Computed values

Ir2La6NRh (space group R3) by r²SCAN -> Im ε_inter at ħω = 0.5 eV 55, Im ε_inter at ħω = 0.75 eV 38, Im ε_inter at ħω = 1 eV 29, Im ε_inter at ħω = 1.25 eV 21, Im ε_inter at ħω = 1.5 eV 19, Im ε_inter at ħω = 2 eV 13
Bi2PtZr6 (space group P-62m) by r²SCAN -> Im ε_inter at ħω = 3 eV 13, Im ε_inter at ħω = 5 eV 9.9
Ag4Al3MgY2 (space group P-4m2) by r²SCAN -> Im ε_inter at ħω = 3 eV 8.6, Im ε_inter at ħω = 5 eV 6.4
CoCuInZr (space group F-43m) by r²SCAN -> Im ε_inter at ħω = 0.5 eV 46, Im ε_inter at ħω = 0.75 eV 38, Im ε_inter at ħω = 1 eV 48, Im ε_inter at ħω = 1.25 eV 32, Im ε_inter at ħω = 1.5 eV 20, Im ε_inter at ħω = 2 eV 16
Mg2Sc4Zr (space group Cmmm) by r²SCAN -> Im ε_inter at ħω = 0.5 eV 79, Im ε_inter at ħω = 0.75 eV 61, Im ε_inter at ħω = 1 eV 47, Im ε_inter at ħω = 1.25 eV 32, Im ε_inter at ħω = 1.5 eV 27, Im ε_inter at ħω = 2 eV 14
AuCrRh2 (space group P4/mmm) by r²SCAN -> Im ε_inter at ħω = 3 eV 17, Im ε_inter at ħω = 5 eV 5.3
Ca3Cu2Sn4 (space group C2/m) by r²SCAN -> Im ε_inter at ħω = 3 eV 17, Im ε_inter at ħω = 5 eV 6.4
TiTe3 (space group P21/m) by r2SCAN+rVV10 -> Im ε_inter at ħω = 0.5 eV 13, Im ε_inter at ħω = 0.75 eV 16, Im ε_inter at ħω = 1 eV 18, Im ε_inter at ħω = 1.25 eV 19, Im ε_inter at ħω = 1.5 eV 16, Im ε_inter at ħω = 2 eV 14
MgGaBi (space group Pnma) by r2SCAN+rVV10 -> Im ε_inter at ħω = 0.5 eV 11, Im ε_inter at ħω = 0.75 eV 20, Im ε_inter at ħω = 1 eV 41, Im ε_inter at ħω = 1.25 eV 72, Im ε_inter at ħω = 1.5 eV 65, Im ε_inter at ħω = 2 eV 32
Ga3Rh4Si (space group I4/mmm) by r²SCAN -> Im ε_inter at ħω = 3 eV 13, Im ε_inter at ħω = 5 eV 6.0
MgCuIn2 (space group P4mm) by r²SCAN -> Im ε_inter at ħω = 0.5 eV 63, Im ε_inter at ħω = 0.75 eV 78, Im ε_inter at ħω = 1 eV 43, Im ε_inter at ħω = 1.25 eV 39, Im ε_inter at ħω = 1.5 eV 33, Im ε_inter at ħω = 2 eV 14
CaSeTeY (space group R3m) by r2SCAN+rVV10 -> Im ε_inter at ħω = 3 eV 2.7, Im ε_inter at ħω = 5 eV 8.1
AgS4Ta2 (space group P-3m1) by r2SCAN+rVV10 -> Im ε_inter at ħω = 0.5 eV 0.04, Im ε_inter at ħω = 0.75 eV 0.00, Im ε_inter at ħω = 1 eV 0.14, Im ε_inter at ħω = 1.25 eV 1.8, Im ε_inter at ħω = 1.5 eV 2.7, Im ε_inter at ħω = 2 eV 2.9
Zr3Au4 (space group I4/mmm) by r²SCAN -> Im ε_inter at ħω = 3 eV 15, Im ε_inter at ħω = 5 eV 13
La4PPtTe2 (space group P2/m) by r2SCAN+rVV10 -> Im ε_inter at ħω = 0.5 eV 32, Im ε_inter at ħω = 0.75 eV 15, Im ε_inter at ħω = 1 eV 8.8, Im ε_inter at ħω = 1.25 eV 6.1, Im ε_inter at ħω = 1.5 eV 4.3, Im ε_inter at ħω = 2 eV 3.9
AlAuMg (space group Pnma) by r²SCAN -> Im ε_inter at ħω = 3 eV 13, Im ε_inter at ħω = 5 eV 3.3